Calculated properties

* monoclinic C1 N7 Ta8 (space group Pm, monoclinic), +1.5% uniaxial strain along [100]: r²SCAN cell parameter a 5.702 Å, lattice parameter b 6.429 Å, unit-cell parameter c 5.711 Å, ρ 12.36 g/cm3, average nearest-neighbor distance ⟨d$_{NN}$⟩ 2.057 Å, shortest N nearest-neighbour distance 2.016 Å
* Cs2SeBr6 (space group Fm-3m): GGA-PBEsol mean atomic volume 34 Å^3/atom
* orthorhombic Ge1 W1 Zr1 (space group Ima2, orthorhombic): GGA-PBEsol formation enthalpy -0.3 eV atom⁻¹
* monoclinic hafnium(IV) oxide (space group C2/m, monoclinic), +0.8% biaxial strain in the (100) plane: vdW-DF2 (remark: doubtful) directional harmonic mean hole mass ⟨1/m$_h$*⟩⁻¹ 4.445 m₀
* Hf1 S2 Se2 Ti1, two-dimensional structure, +1.6% biaxial strain in its plane: optB86b-vdW ionisation energy 5.9 eV
* trigonal Mo1 S2 Se2 Ta1 (space group P3m1, trigonal), +2.25% shear strain between [1-100] and [11-20]: LAK DOS near E$_F$ (about ±0.2 eV) 0.395 states/eV per atom
* ErNbO4 (space group I-4m2): r²SCAN magnetic moment 0.5 Bohr magnetons per atom
* trigonal Al1 C1 Cr1 Ti1 (space group P3m1, trigonal), +3% uniaxial strain along [0001]: BLYP DOS near E$_F$ (about ±0.4 eV) 0.655 states/eV per atom
* tetragonal Ag2 K2 Se1 Te1 (space group P4mm, tetragonal), +1.6% uniaxial strain along [001]: GGA-PBEsol mean atomic volume 27 Å^3/atom
* ordered In$_{0.5}$Ga$_{0.5}$S, two-dimensional structure, +3% biaxial strain in its plane: r²SCAN total energy per atom referenced to zero strain 14.97 meV atom⁻¹, average in-plane stress σ$_{2D}$ (+ tensile, − compressive) 2.585 N/m
* monoclinic O1 S1 Se1 Sn4 Te1 (space group Pm, monoclinic): rVV10 formation enthalpy -0.6 eV atom⁻¹
* orthorhombic titanium orthosilicate (space group Cmmm, orthorhombic), -1.6% biaxial strain in the (010) plane: PET-OMat-S (machine-learned potential) total energy per atom referenced to zero strain 11.49 meV atom⁻¹, average in-plane normal stress (+ tensile, − compressive) -12.72 GPa
* trigonal Ga2 Ge2 S5 (space group P-3m1, trigonal): rev-vdW-DF2 DOS near E$_F$ (about ±0.2 eV) 0.096 states/eV per atom
* orthorhombic Mg4 S1 Se2 Te1 (space group Amm2, orthorhombic): PET-OMAD-S (machine-learned potential) Hill shear modulus 11.81 GPa, E$_{VRH}$ 32.49 GPa, isotropic Poisson ratio (VRH) 0.376, polycrystalline longitudinal sound velocity 4.301 km s⁻¹, S-wave velocity of the polycrystalline material 1.919 km s⁻¹, θ$_D$ from elastic constants 215.2 K
* orthorhombic lutetium orthotantalate (space group Cmmm, orthorhombic): r²SCAN cell parameter a 6.858 Å, lattice parameter b 7.042 Å, unit-cell parameter c 3.199 Å, ρ 9.028 g/cm3, average nearest-neighbor distance ⟨d$_{NN}$⟩ 2.019 Å; vs expt.: LuTaO4 (phase not stated): density = 9.75 g/cm³
* zinc-blende tin monocarbide: GW (G0W0@PBE) calculated E$_{gap}$ 1.3 eV
* zincite (zinc monoxide), +1% uniaxial strain along [0001]: PET-OMAD-S (machine-learned potential) total energy per atom referenced to zero strain 0.473 meV atom⁻¹, σ (uniaxial, tension positive) 1.346 GPa
* B2 MgLi: GGA-PBE DOS near E$_F$ (about ±0.2 eV) 0.414 states/eV per atom, mean Fermi speed 8.962 10⁵ m/s, Hill shear modulus 16.98 GPa, E$_{VRH}$ 41.86 GPa, C$_{11}$ 36.36 GPa, C$_{12}$ 20.93 GPa
* Co22TlC6 (space group Fm-3m): GGA-PBE mean atomic volume 10 Å^3/atom
* hexagonal B1 Ga1 Sb1 Ti6 (space group P-6, hexagonal), -0.5% uniaxial strain along [0001]: DFT-LDA DOS near E$_F$ (about ±0.2 eV) 0.688 states/eV per atom
* tetragonal Hf2 Li1 O6 Sb1 (space group I-42m, tetragonal), at 2 GPa: GGA-PBEsol conduction-band effective mass 0.47 m₀
* YSc2InN4 (space group I-4m2), -3% uniaxial strain along [110]: DFT-LDA total energy per atom referenced to zero strain 11.74 meV atom⁻¹, σ (uniaxial, tension positive) -10.55 GPa
* orthorhombic C1 N1 Ti2 (space group Pmmn, orthorhombic), +0.8% uniaxial strain along [010]: r²SCAN mean atomic volume 10 Å^3/atom
* tetragonal manganese(IV) oxide (space group P4$_2$nm, tetragonal), at 8 GPa: r²SCAN conduction-band effective mass 1.22 m₀